Compound, Symmetry, System, Theory, Phonon frequency below which 50% of the heat is carried for a grain size of 100 nm [cm-1], Phonon frequency below which 90% of the heat is carried for a grain size of 100 nm [cm-1]
antimony(III) telluride, P-3m1, at 300 K, r2SCAN+rVV10, 38, 114
ytterbium thioaluminate, Cccm, at 600 K, r2SCAN meta-GGA, 136, 330
Cs₂NaTlF₆, Fm-3m, at 300 K, r2SCAN meta-GGA, 39, 159
AsP3, Pm, at 600 K, r2SCAN+rVV10, 105, 238
BaCaMgP₂, Cmc2₁, at 300 K, r2SCAN+rVV10, 64, 221
CaMg₆NiO₈, P4/mmm, at 300 K, r2SCAN+U, 150, 354
Hf₂ZrNi₄Bi₂Sb₂, I-42m, at 600 K, r2SCAN meta-GGA, 54, 135
BaFeRhO₆, P312, at 600 K, r2SCAN+U, 71, 283